Simulation summary

Sr3LaPd8 [R3m] by r2SCAN => Sr 4d PDOS at EF (states/eV/Sr atom) 0.44, La 5d PDOS at EF (states/eV/La atom) 1.04, La 4f PDOS at EF (states/eV/La atom) 0.066, Pd 4d PDOS at EF (states/eV/Pd atom) 0.31
Ti₄Nb₄Mo₃ [C2/m] by r2SCAN => Ti 3d PDOS at EF (states/eV/Ti atom) 1.34, Nb 4d PDOS at EF (states/eV/Nb atom) 0.94, Mo 4d PDOS at EF (states/eV/Mo atom) 0.60
LaPd2Zn9 [I41/amd] by r2SCAN => La 5d PDOS at EF (states/eV/La atom) 1.14, La 4f PDOS at EF (states/eV/La atom) 0.14, Pd 4d PDOS at EF (states/eV/Pd atom) 0.22, Zn 3d PDOS at EF (states/eV/Zn atom) 0.009
CaMg₆Zn₆ [P6/mmm] by r2SCAN => Ca 3d PDOS at EF (states/eV/Ca atom) 0.61, Zn 3d PDOS at EF (states/eV/Zn atom) 0.005
HfPtAl5 [P4/mmm] by r2SCAN => Hf 5d PDOS at EF (states/eV/Hf atom) 0.65, Pt 5d PDOS at EF (states/eV/Pt atom) 0.12, Al 3p PDOS at EF (states/eV/Al atom) 0.19
YbNiGe₂ [Immm] by r2SCAN => Yb 5d PDOS at EF (states/eV/Yb atom) 0.29, Yb 4f PDOS at EF (states/eV/Yb atom) 1.32, Ni 3d PDOS at EF (states/eV/Ni atom) 0.31, Ge 4s PDOS at EF (states/eV/Ge atom) 0.026, Ge 4p PDOS at EF (states/eV/Ge atom) 0.22
CaSc₂Pd₄Ga [R3̄m] by r2SCAN => Ca 3d PDOS at EF (states/eV/Ca atom) 0.40, Sc 3d PDOS at EF (states/eV/Sc atom) 0.87, Pd 4d PDOS at EF (states/eV/Pd atom) 0.19, Ga 4s PDOS at EF (states/eV/Ga atom) 0.093, Ga 4p PDOS at EF (states/eV/Ga atom) 0.70
Cu₅Ge₂Se₇ [C2] by r2SCAN => Cu 3d PDOS at EF (states/eV/Cu atom) 0.41, Ge 4s PDOS at EF (states/eV/Ge atom) 0.012, Ge 4p PDOS at EF (states/eV/Ge atom) 0.039, Se 4p PDOS at EF (states/eV/Se atom) 0.38
Rb₂MnIr₃O₁₂ [R3̄m] by r2SCAN => Mn 3d PDOS at EF (states/eV/Mn atom) 0.29, Ir 5d PDOS at EF (states/eV/Ir atom) 1.05, O 2p PDOS at EF (states/eV/O atom) 0.39
PdPtAuTe₄ [Imma] by r2SCAN+rVV10 => Pd 4d PDOS at EF (states/eV/Pd atom) 0.31, Pt 5d PDOS at EF (states/eV/Pt atom) 0.19, Au 5d PDOS at EF (states/eV/Au atom) 0.12, Te 5s PDOS at EF (states/eV/Te atom) 0.031, Te 5p PDOS at EF (states/eV/Te atom) 0.39
Mg3Pd2PtZn3 [P-62m] by r2SCAN => Pd 4d PDOS at EF (states/eV/Pd atom) 0.18, Pt 5d PDOS at EF (states/eV/Pt atom) 0.12, Zn 3d PDOS at EF (states/eV/Zn atom) 0.006
Au₅GeSb₄ [I4/mmm] by r2SCAN => Au 5d PDOS at EF (states/eV/Au atom) 0.12, Ge 4s PDOS at EF (states/eV/Ge atom) 0.042, Ge 4p PDOS at EF (states/eV/Ge atom) 0.65, Sb 5s PDOS at EF (states/eV/Sb atom) 0.039, Sb 5p PDOS at EF (states/eV/Sb atom) 0.64
Sc2CuGe2 [P4/mbm] by r2SCAN => Sc 3d PDOS at EF (states/eV/Sc atom) 0.78, Cu 3d PDOS at EF (states/eV/Cu atom) 0.15, Ge 4s PDOS at EF (states/eV/Ge atom) 0.015, Ge 4p PDOS at EF (states/eV/Ge atom) 0.22
NdZnIn [P63/mmc] by r2SCAN => Nd 5d PDOS at EF (states/eV/Nd atom) 1.01, Zn 3d PDOS at EF (states/eV/Zn atom) 0.013, In 5s PDOS at EF (states/eV/In atom) 0.005, In 5p PDOS at EF (states/eV/In atom) 0.28
La4AgSiN [Cmcm] by r2SCAN => La 5d PDOS at EF (states/eV/La atom) 0.20, La 4f PDOS at EF (states/eV/La atom) 0.016, Ag 4d PDOS at EF (states/eV/Ag atom) 0.017, Si 3p PDOS at EF (states/eV/Si atom) 0.018, N 2p PDOS at EF (states/eV/N atom) 0.017
LaMg₃Pt [P2₁/m] by r2SCAN => La 5d PDOS at EF (states/eV/La atom) 0.85, La 4f PDOS at EF (states/eV/La atom) 0.10, Pt 5d PDOS at EF (states/eV/Pt atom) 0.12
NbCrGe [Pnma] by r2SCAN => Nb 4d PDOS at EF (states/eV/Nb atom) 0.35, Cr 3d PDOS at EF (states/eV/Cr atom) 0.28, Ge 4s PDOS at EF (states/eV/Ge atom) 0.005, Ge 4p PDOS at EF (states/eV/Ge atom) 0.046
BaIn₄F₁₂ [Im3̄m] by r2SCAN => Ba 5d PDOS at EF (states/eV/Ba atom) 0.014, In 5s PDOS at EF (states/eV/In atom) 0.28, In 5p PDOS at EF (states/eV/In atom) 0.045, F 2p PDOS at EF (states/eV/F atom) 0.026
SrCu5Al7 [Imm2] by r2SCAN => Sr 4d PDOS at EF (states/eV/Sr atom) 0.39, Cu 3d PDOS at EF (states/eV/Cu atom) 0.073, Al 3p PDOS at EF (states/eV/Al atom) 0.23
Er₄PdGa₁₂ [Im3̄m] by r2SCAN => Er 5d PDOS at EF (states/eV/Er atom) 0.20, Pd 4d PDOS at EF (states/eV/Pd atom) 0.072, Ga 4s PDOS at EF (states/eV/Ga atom) 0.048, Ga 4p PDOS at EF (states/eV/Ga atom) 0.11
Fe₂N [P1̄] by r2SCAN => Fe 3d PDOS at EF (states/eV/Fe atom) 0.61, N 2p PDOS at EF (states/eV/N atom) 0.096
Mn₅Fe₂ [C2/c] by r2SCAN => Mn 3d PDOS at EF (states/eV/Mn atom) 0.40, Fe 3d PDOS at EF (states/eV/Fe atom) 0.47
Y₆AgTe₃Se₂ [C2/m] by r2SCAN+rVV10 => Ag 4d PDOS at EF (states/eV/Ag atom) 0.049, Y 4d PDOS at EF (states/eV/Y atom) 0.62, Te 5s PDOS at EF (states/eV/Te atom) 0.006, Te 5p PDOS at EF (states/eV/Te atom) 0.097, Se 4p PDOS at EF (states/eV/Se atom) 0.050
Ca₃Pt₃Al₈ [C2/m] by r2SCAN => Ca 3d PDOS at EF (states/eV/Ca atom) 0.27, Pt 5d PDOS at EF (states/eV/Pt atom) 0.14, Al 3p PDOS at EF (states/eV/Al atom) 0.25